compound  case  theory  remark  highest Hirshfeld-partitioned spin population at a single Cl center  Hirshfeld spin population of the NHtBu ligand
gaseous NbCl4(NHtBu)⁺  doublet, cation of: (tert-butylamido)tetrachloroniobium  ωB97X-D3(BJ)  the ion is at best metastable  0.07  0.89